{"compound": "VGeSi", "space_group": "I4mm", "system": "on the lattice of WGeSi", "method": "PBEsol", "average nearest-neighbor distance [angstrom]": 2.609, "avg. NN distance at the V site (10 neighbors) [angstrom]": 2.656}
{"compound": "SnGe2O6", "space_group": "C222", "method": "PBEsol", "remark": "doubtful", "average nearest-neighbor distance [angstrom]": 1.759, "avg. NN distance at the Ge site (4 neighbors) [angstrom]": 1.737}
{"compound": "RuTiSr₂O₆", "space_group": "I4/m, #87", "system": "constrained to the Sr₂HfRuO₆ lattice", "method": "PBE", "average nearest-neighbor distance [angstrom]": 2.161, "avg. NN distance at the Ti site (6 neighbors) [angstrom]": 2.012}
{"compound": "Al₃Ga₃N₄As₂", "space_group": "Pmm2, #25", "system": "+2% strain along the [010] axis, no transverse cell relaxation", "method": "r²SCAN", "average nearest-neighbor distance [angstrom]": 2.042, "minimum first-shell distance around As [angstrom]": 2.355, "longest As bond length in the first coordination shell [angstrom]": 2.375}
{"compound": "ordered Ge₀.₁₂₅Si₀.₈₇₅", "space_group": "R3, #146", "system": "(0001) in-plane biaxial strain of -1.5%, no out-of-plane cell relaxation", "method": "PBEsol", "average nearest-neighbor distance [angstrom]": 2.345, "minimum first-shell distance around Si [angstrom]": 2.336, "longest Si bond length in the first coordination shell [angstrom]": 2.400}
{"compound": "AsSbSeTe2", "system": "sheet", "method": "PBE", "average nearest-neighbor distance [angstrom]": 2.877, "distance between the outermost atomic planes [angstrom]": 7.068, "length of lattice vector a [angstrom]": 4.103, "avg. NN distance at the As site (6 neighbors) [angstrom]": 2.855}
{"compound": "platinum disulfide", "system": "freestanding sheet, ε_biax = +2% in plane", "method": "PBEsol", "average nearest-neighbor distance [angstrom]": 2.393, "distance between the outermost atomic planes [angstrom]": 2.360, "minimum first-shell distance around Pt [angstrom]": 2.393, "longest Pt bond length in the first coordination shell [angstrom]": 2.393}
{"compound": "Ni₃CoSi₈", "space_group": "C2/m, #12", "system": "+1% strain along the [010] axis, no transverse cell relaxation", "method": "PBEsol", "average nearest-neighbor distance [angstrom]": 2.307, "minimum first-shell distance around Ni [angstrom]": 2.307, "longest Ni bond length in the first coordination shell [angstrom]": 2.347}
{"compound": "ZrHfCSe", "space_group": "R3m, #160", "system": "(0001) in-plane biaxial strain of +2.4%, no out-of-plane cell relaxation", "method": "PBEsol", "average nearest-neighbor distance [angstrom]": 2.447, "minimum first-shell distance around Se [angstrom]": 2.805, "longest Se bond length in the first coordination shell [angstrom]": 2.843}
{"compound": "Cd₃Sn₃SeS₂Te₃", "space_group": "Cm, #8", "system": "constrained to the Sn₃Ge₃SeS₂Te₃ lattice", "method": "rVV10", "average nearest-neighbor distance [angstrom]": 2.884, "avg. NN distance at the Cd site (6 neighbors) [angstrom]": 2.999}
{"compound": "FeRuBi₂O₆", "space_group": "R3, #146", "system": "(0001) in-plane biaxial strain of -3.6%, no out-of-plane cell relaxation", "method": "PBEsol", "average nearest-neighbor distance [angstrom]": 2.022, "minimum first-shell distance around Bi [angstrom]": 2.307, "longest Bi bond length in the first coordination shell [angstrom]": 2.420}
{"compound": "BaTiO3", "space_group": "Pm-3m", "system": "on the lattice of BaTaO3", "method": "PBE", "average nearest-neighbor distance [angstrom]": 2.229, "avg. NN distance at the Ti site (6 neighbors) [angstrom]": 2.059}
{"compound": "Ti₂ZrBa₃Se₉", "space_group": "P4mm, #99", "system": "(100) in-plane biaxial strain of +2.4%, no out-of-plane cell relaxation", "method": "PBEsol", "average nearest-neighbor distance [angstrom]": 2.695, "minimum first-shell distance around Zr [angstrom]": 2.527, "longest Zr bond length in the first coordination shell [angstrom]": 2.886}
{"compound": "chalcopyrite copper gallium diselenide", "system": "(001) in-plane biaxial strain of +1.5%, no out-of-plane cell relaxation", "method": "LDA", "average nearest-neighbor distance [angstrom]": 2.398, "minimum first-shell distance around Se [angstrom]": 2.383, "longest Se bond length in the first coordination shell [angstrom]": 2.442}
{"compound": "Na4HgAs2", "space_group": "R-3m", "system": "on the lattice of Na4HgP2", "method": "r²SCAN", "average nearest-neighbor distance [angstrom]": 2.716, "average distance from the As site to the atoms in its nearest-neighbour shell [angstrom]": 2.456}
{"compound": "PbGe₂", "space_group": "P3̄m1, #164", "system": "constrained to the SnGe₂ lattice", "method": "PBEsol", "average nearest-neighbor distance [angstrom]": 2.483, "avg. NN distance at the Pb site (4 neighbors) [angstrom]": 2.692}
{"compound": "ordered MoS₁.₅Se₀.₅", "space_group": "P3̄m1, #164", "system": "+3% shear, axes [11̄00] and [112̄0]", "method": "PBE+D3(BJ)", "average nearest-neighbor distance [angstrom]": 2.411, "minimum first-shell distance around Mo [angstrom]": 2.387, "longest Mo bond length in the first coordination shell [angstrom]": 2.527}
{"compound": "Ga₇As₃Sb₄", "space_group": "Cm, #8", "system": "constrained to the In₇As₃Sb₄ lattice", "method": "r²SCAN", "average nearest-neighbor distance [angstrom]": 2.688, "avg. NN distance at the Ga site (4 neighbors) [angstrom]": 2.757}
{"compound": "MgH4O2Cl2", "space_group": "C2/m", "system": "+2.25% shear strain between [001] and [010]", "method": "PBE", "average nearest-neighbor distance [angstrom]": 1.370, "minimum first-shell distance around Cl [angstrom]": 2.189, "longest Cl bond length in the first coordination shell [angstrom]": 2.224}
{"compound": "BiInCu₆", "space_group": "Pmm2, #25", "system": "(001) in-plane biaxial strain of +3%, no out-of-plane cell relaxation", "method": "PBE", "average nearest-neighbor distance [angstrom]": 2.646, "minimum first-shell distance around Cu [angstrom]": 2.520, "longest Cu bond length in the first coordination shell [angstrom]": 3.306}
{"compound": "corundum vanadium sesquioxide", "system": "constrained to the Cr₂O₃ lattice", "method": "LDA", "average nearest-neighbor distance [angstrom]": 1.903, "avg. NN distance at the V site (6 neighbors) [angstrom]": 1.948}
{"compound": "TaNbVN3", "space_group": "Pm", "system": "+2.4% biaxial strain in the (100) plane, other dimensions held", "method": "r²SCAN", "average nearest-neighbor distance [angstrom]": 2.187, "minimum first-shell distance around Nb [angstrom]": 2.176, "longest Nb bond length in the first coordination shell [angstrom]": 2.260}
{"compound": "SnGeSb₄Te₈", "space_group": "R3̄m, #166", "system": "+1.6% strain along the [112̄0] axis, no transverse cell relaxation", "method": "rVV10", "average nearest-neighbor distance [angstrom]": 3.086, "minimum first-shell distance around Te [angstrom]": 3.052, "longest Te bond length in the first coordination shell [angstrom]": 3.269}
{"compound": "SnCdSe₂", "space_group": "P6̄m2, #187", "system": "constrained to the CdSnS₂ lattice", "method": "r²SCAN+rVV10", "average nearest-neighbor distance [angstrom]": 2.641, "average distance from the Se site to the atoms in its nearest-neighbour shell [angstrom]": 2.659}
{"compound": "Ta₂LiNaO₆", "space_group": "R3, #146", "system": "(101̄0) in-plane biaxial strain of -3%, no out-of-plane cell relaxation", "method": "PBE", "average nearest-neighbor distance [angstrom]": 1.972, "minimum first-shell distance around Li [angstrom]": 2.083, "longest Li bond length in the first coordination shell [angstrom]": 2.301}
{"compound": "InBNP", "space_group": "P3m1, #156", "system": "(0001) in-plane biaxial strain of -2.4%, no out-of-plane cell relaxation", "method": "PBEsol", "average nearest-neighbor distance [angstrom]": 1.794, "minimum first-shell distance around B [angstrom]": 1.527, "longest B bond length in the first coordination shell [angstrom]": 1.527}
{"compound": "YNbAs2Cl2", "space_group": "P-6m2", "system": "on the lattice of BiNbAs2Cl2", "method": "PBE+D3(BJ)", "average nearest-neighbor distance [angstrom]": 2.767, "avg. NN distance at the Y site (12 neighbors) [angstrom]": 3.076}
{"compound": "Pt₃CoFe₄", "space_group": "I4/mmm, #139", "system": "(001) in-plane biaxial strain of +2.4%, no out-of-plane cell relaxation", "method": "PBE", "average nearest-neighbor distance [angstrom]": 2.661, "minimum first-shell distance around Co [angstrom]": 2.639, "longest Co bond length in the first coordination shell [angstrom]": 2.759}
{"compound": "gold(I) chloride", "space_group": "P6₃mc, #186", "method": "PBEsol", "remark": "doubtful", "average nearest-neighbor distance [angstrom]": 2.310}
{"compound": "RuTa₄S₈", "space_group": "P3̄m1, #164", "system": "(0001) in-plane biaxial strain of +3%, no out-of-plane cell relaxation", "method": "PBE+D3(BJ)", "average nearest-neighbor distance [angstrom]": 2.474, "minimum first-shell distance around Ru [angstrom]": 2.399, "longest Ru bond length in the first coordination shell [angstrom]": 2.399}
{"compound": "ZnCuPb₂O₄", "space_group": "P4/mmm, #123", "system": "constrained to the Pb₂CuCdO₄ lattice", "method": "PBE", "average nearest-neighbor distance [angstrom]": 2.055, "avg. NN distance at the Zn site (2 neighbors) [angstrom]": 1.783}
{"compound": "ordered Ge₀.₃₇₅Si₀.₆₂₅", "space_group": "Pmm2, #25", "system": "(001) in-plane biaxial strain of +4.5%, no out-of-plane cell relaxation", "method": "PBEsol", "average nearest-neighbor distance [angstrom]": 2.451, "minimum first-shell distance around Ge [angstrom]": 2.472, "longest Ge bond length in the first coordination shell [angstrom]": 2.487}